Calculated properties

r2SCAN+rVV10 predicts that a free-standing (011) film of 8 cation layers cut from monoclinic (P21/c) Hf0.5Zr0.5O2 (Hf and Zr in alternate planes, 1×2 cell, bare) (remark: not checked against measurements) has an ECoN in cation layer 1 from the surface (mean of both sides) of 5.25, an ECoN in cation layer 2 from the surface (mean of both sides) of 6.45, an ECoN in cation layer 3 from the surface (mean of both sides) of 6.8 and an ECoN in cation layer 4 from the surface (mean of both sides) of 6.8. optB88-vdW//rev-vdW-DF2 predicts that dissociation of adsorbed AlClF into AlF* and Cl* on Al-terminated Al3Ti(110) (remark: the same calculation in rev-vdW-DF2 missed its lab check) has an activation energy from the adsorbed reactant of 0.48 eV. HSE06 gives the vacancy–Ge complex (V_Al–Ge_Al) in alpha-Al2O3 (space group R-3c, #167) (charge 0, spin 1, about C1 symmetry, nucleus: O with 4 Al at 1.86 to 2.04 Å, 2.3 Å from the atom with the most spin, mean of 2 alike) (remark: the ground state is unsure) an integrated p spin density inside the atomic PAW sphere of 0.114 electrons. ωB97M-V//PBE0-D3(BJ) predicts that the gas-phase reaction Hf(OMe)4(thf) → Hf(OMe)4 + THF (thf: tetrahydrofuran) (remark: not checked against measurements) has a reaction enthalpy for bond cleavage at 298 K of 56.7 kJ mol⁻¹, a free energy change ΔG for the reaction at 298 K, 1 bar of 7 kJ mol⁻¹, a free energy change ΔG for the reaction at 500 K, 1 bar of -27 kJ mol⁻¹ and a free energy change ΔG for the reaction at 700 K, 1 bar of -60 kJ mol⁻¹. DD-r2SCAN gives Ti at an interstitial site (Ti_i) in 4H-SiC (total spin moment of 2 μB in the +2 charge state and 3 μB in the +1 charge state) (remark: from an extrapolated curve; such barriers missed their lab check, and real ones can be far lower) a classical electron capture barrier at charge +2 from the configuration coordinate diagram of 1.28 eV. rev-vdW-DF2//r2SCAN+rVV10 predicts that the reaction O-[C3H9Si]* + AlCl3 → O-AlCl2* + [C3H9Si]Cl at a full inhibitor layer of (dimethylamino)trimethylsilane (bound by SiMe3(NMe2) + H* → SiC3H9* + C2H7N; 0.7 per nm²) on methyl-functionalized amorphous SiO2 (model of SiOCH) with 2.8 Si-CH3/nm² and 1.4 OH/nm² (cell footprint 1.45 nm²) (remark: not checked against measurements; one patch of a glass that a learned potential made; the slab may have a lower form) has a transition-state level, with the zero of energy at the separated reactants of 0.21 eV, a surface reaction barrier starting from the adsorbed state of 1.25 eV, an E(adsorbed products) − E(separated reactants) of -0.97 eV and a ΔE, separated reactants → separated products of 0.05 eV. r2SCAN predicts that an O atom (bonded to 1 In, 1 Ga and 1 Zn; 3.92 Å from the defect) at interstitial H (charge -1; as H on metal; nearest metals Ga at 1.6 Å, Zn at 1.8 Å, Ga at 2.9 Å, In at 3.0 Å and Ga at 3.2 Å) in amorphous InGaZnO4 (remark: not checked against measurements; a learned potential made the glass; usually not the lowest form at this charge; without the cell's charged background, about 0.2 eV higher per unit of positive charge; with the core hole its sign may differ) has an initial-state O 1s core-level binding energy shift relative to the O average in the defect-free film of -0.32 eV and an initial-state O 1s core-level binding energy shift relative to the same atom in the defect-free structure of -0.08 eV. r2SCAN+rVV10 predicts that S-substitutional P in freestanding ML 1T-PtS2 has a preferred charge state when the Fermi level lies at the middle of the band gap of 0.00 e. ωB97M-V/C-PCM//B3LYP-D4 gives the aqueous cleavage of the Ge-O bond of GeH(GeH3)2-OH (a cluster model of germanium) by H3PO4 (3 further explicit waters, etchant at 1 mol/L, associative path) (remark: this method missed its lab check) a complexation free energy at 25 °C (reactant complex minus separated reactants) of 19.0 kJ mol⁻¹, a Gibbs free energy change for forming the intermediate adduct from the separated reactants at 25 °C of 4.2 kJ mol⁻¹ and a ΔG of the product complex vs. separated reactants (25 °C) of 0.3 kJ mol⁻¹. transition-state theory on optB88-vdW//r2SCAN+rVV10 predicts that the reaction N-H* + IiPr → N* and (IiPr·H)* (IiPr = 1,3-diisopropylimidazol-2-ylidene) on a-Si3N4 surface bearing 4.3 NH2 groups and 4.3 NH groups per nm² (2.33 nm² slab cell, gas phase at 10 Pa) (remark: r2SCAN+rVV10 missed its lab check on sticking probabilities; its edge-sharing tetrahedra may be unusually reactive; one patch of a glass that a learned potential made; the product can fall back, so it assumes a further step that takes 1 s; the slab has a lower form) has a log10 of the net rate per site in s⁻¹ at 150 °C, ignoring competing reactions of -4.2, a log10 of the net rate per site in s⁻¹ at 250 °C, ignoring competing reactions of -5.4, a log10 of the net rate per site in s⁻¹ at 350 °C, ignoring competing reactions of -6.8 and a log10 of the net rate per site in s⁻¹ at 450 °C, ignoring competing reactions of -7.8. harmonic transition-state theory on rev-vdW-DF2 predicts that the reaction SiH3N(CH3)2* → N(CH3)2* + SiH3* on Si-terminated PtSi(011) (axes b < a < c) (remark: this method missed its lab check on barriers) has a log10 of the forward rate constant in s⁻¹ at 200 °C of 8.1, a log10 of the forward rate constant in s⁻¹ at 300 °C of 8.9, a log10 of the forward rate constant in s⁻¹ at 400 °C of 9.5, a 300 °C reverse rate constant per site at unit coverages, log10(k/s⁻¹) of 0.7 and a reactive sticking coefficient at 300 °C (log10) of 0.0. ωB97M-V/SMD//B3LYP-D4 predicts that the wet chemical oxidation of the In-P bond in InP (cluster model In(OH)2(H2O)-PH2) by aqueous H2O2 (extra explicit H2O: 3, etchant: 1 mol/L, reaction type: multistep oxidation) (remark: this method missed its lab check; probably too high, as this functional overestimates saddles with a long O-O bond; includes the metal's uptake of water; the metal may hold too few waters) has an electronic energy of the first transition state relative to the separated reactants (P-O forms, O-O breaks and 2 H transfers) of 60.3 kJ/mol.